We ran r2SCAN+rVV10 on orthorhombic Zr2Se3S in Pmn2_1 and found that its average Bader volume of Zr is 13.0 Å³, its average Bader volume of Se is 32.2 Å³ and its average Bader volume of S is 29.4 Å³.
We ran r2SCAN on monoclinic radium lead oxide Ra2Pb3O8 in C2/m and found that its average Bader volume of Ra is 31.1 Å³, its average Bader volume of Pb is 14.7 Å³ and its average Bader volume of O is 16.7 Å³.